{"compound": "SiF3(NH2) + H2O reaction yielding NH3 + SiF3(OH) in water", "system": "1 mol dm⁻³ in pure water, undissociated forms, no explicit solvent", "method": "ωB97M-V/SMD//B3LYP-D4", "remark": "checked against only a few measurements", "Δ_rG(25 °C) [kJ mol⁻¹]": -31.1, "electronic reaction energy [kJ mol⁻¹]": -23.5}
{"compound": "H2O + SiH(GeH3)2(SiH3) reaction yielding SiH(OH)(GeH3)2 + SiH4 in water", "system": "1 mol dm⁻³ in pure water, undissociated forms, no explicit solvent", "method": "DLPNO-CCSD(T)/CBS//B3LYP-D4 plus ωB97M-V/SMD solvation", "remark": "checked against only a few measurements", "Δ_rG(25 °C) [kJ mol⁻¹]": -57.1}